crystal & symmetry & theory & remark & ΔE$_{f}$ [eV per atom] \\
\hline
Ta2InC & R3m & DFT-LDA & doubtful: it includes the strain energy of another functional's geometry & -0.45 \\
HfZrAu8 & P4/m & N12 & - & -0.38 \\
InGa$_{3}$Al$_{2}$Sb$_{6}$ & C222 & r2SCAN+rVV10 & doubtful: it includes the strain energy of another functional's geometry & -0.20 \\
CrAuSe$_{4}$ & P2/m & r2SCAN+rVV10 & - & -0.40 \\